formula  symmetry  system  theory  remark  result
Mg2SSe  P4/mmm  -  DFT-LDA  -  CBM effective mass 0.31 m_0
GaB5N4As2  P3m1  at 8 GPa  rev-vdW-DF2  -  volume per atom 10.2 Å³/atom
cubic MgLi<sub>2</sub>  Fd-3m, no. 227  -  MACE-MPA-0 (machine-learned potential)  -  E<sub>f</sub> -0.01 eV/atom
Na3NbSe4  I-43m  -  PET-OMat-S (machine-learned potential)  -  c<sub>11</sub> 30.25 GPa; c<sub>12</sub> 10.79 GPa; c<sub>44</sub> -9.51 GPa
rutile niobium dioxide  -  -  DFT-LDA  -  near-Fermi-level density of states (DOS, window half-width ≈ 0.2 eV) 0.519 states/eV per atom
orthorhombic Si<sub>3</sub>Ge<sub>2</sub>Sn  Imm2, no. 44  -  r2SCAN meta-GGA  -  volume per atom 23.1 Å³/atom
trigonal WTaSSe<sub>3</sub>  P3m1, no. 156  +1.5% (0001) biaxial strain, out-of-plane dimension fixed  PBE+D3(BJ)  -  near-Fermi-level density of states (DOS, window half-width ≈ 0.2 eV) 0.431 states/eV per atom; strain energy 6.099 meV atom⁻¹; mean in-plane normal stress in the tension-positive convention 3.345 GPa
tetragonal NbZrO<sub>4</sub>  P-4m2, no. 115  -  TPSS  -  near-Fermi-level density of states (DOS, window half-width ≈ 0.2 eV) 0.648 states/eV per atom
tetragonal InNaClBr  P4mm, no. 99  -  GGA-PBEsol  -  volume per atom 25.4 Å³/atom
CsRbTiF6  P3m1  -  GGA-PBEsol  -  E<sub>f</sub> -3.30 eV/atom
monoclinic Ti<sub>2</sub>ZrPb<sub>3</sub>O<sub>9</sub>  Pm, no. 6  [010] axis strained uniaxially by -1%  r2SCAN meta-GGA  -  volume per atom 13.6 Å³/atom
orthorhombic Sn<sub>2</sub>CuMgH<sub>6</sub>  Amm2, no. 38  -  GGA-PBE  -  volume per atom 14.2 Å³/atom
cubic Pr<sub>3</sub>BePSe<sub>4</sub>  P-43m, no. 215  at a pressure of 2 GPa  r2SCAN+D4  -  magnetization M 0.66 Bohr magnetons per atom
orthorhombic Ni<sub>3</sub>Co<sub>2</sub>Si<sub>10</sub>  Immm, no. 71  ε<sub>biax</sub> = +2% in the (001) plane  GFN1-xTB (tight binding)  -  volume per atom 14.6 Å³/atom
tetragonal Hf<sub>2</sub>Rb<sub>2</sub>O<sub>5</sub>  P4/mmm, no. 123  -  GGA-PBEsol  -  E<sub>f</sub> -2.85 eV/atom
hexagonal silicon dioxide  P6<sub>2</sub>22, no. 180  ε<sub>biax</sub> = +2% in the (0001) plane  GGA-PBEsol  doubtful  m<sub>h</sub>* (harmonic average over directions) 2.463 m_0
C15 Zn<sub>2</sub>Hf  -  -  r2SCAN meta-GGA  doubtful: the average over energy may be far from the value at the Fermi level itself, and can even change the other way  near-Fermi-level density of states (DOS, window half-width ≈ 0.2 eV) 1.089 states/eV per atom
monoclinic Cr<sub>3</sub>TaO<sub>8</sub>  Pc, no. 7  -  PBE+U  -  largest local spin magnetic moment μ<sub>spin</sub> 2.880 μ_B
tetragonal TaZrCN  P4/mmm, no. 123  -  GGA-PBE  -  volume per atom 11.7 Å³/atom
NiZnGe2  P-3m1  on the lattice of NiZnSn2  PET-OMat-S (machine-learned potential)  without LO-TO splitting  ω<sub>max</sub>(Γ) 202 cm^-1
tetragonal CaFCl  P4/nmm, no. 129  at the lattice parameters of SrFCl  GGA-PBE  without LO-TO splitting  ω<sub>max</sub>(Γ) 287 cm^-1
rhombohedral ordered In<sub>2</sub>S<sub>1.5</sub>Te<sub>1.5</sub>  R3m, no. 160  -  r2SCAN+rVV10  -  near-Fermi-level density of states (DOS, window half-width ≈ 0.2 eV) 0.273 states/eV per atom
Nb3NiSi4  Pm  -  MACE-MPA-0 (machine-learned potential)  -  bulk modulus K 196 GPa
tetragonal VRuBi<sub>2</sub>O<sub>6</sub>  P4/mmm, no. 123  -  GGA-PBEsol  -  E<sub>f</sub> -1.30 eV/atom